formula  space group  functional  bulk modulus [GPa]
Ta2NbW5  P-4m2  DFT (PBEsol)  277
HgHfI6  R-3  DFT (PBEsol)  20